{"formula": "rhombohedral BiFeO₃", "case": "Si_{Fe} defect, 1 in 6", "xc": "DFT-HSE06", "theoretical gap between filled and empty levels [eV]": 1.353, "net spin moment of the cell [μB]": 4, "largest spin moment on one atom [μB]": 4.127}